Calculated properties

Task: estimate the rVV10 result for lead on the vanadium site in 1T-vanadium diselenide in P3̄m1 (Pb doping level: 25%).
Answer: lattice constant a 3.749 Å, lattice constant c 5.754 Å, mean distance from the doped site to its 6 nearest neighbours 2.848 Å and change in volume per atom 12.33 %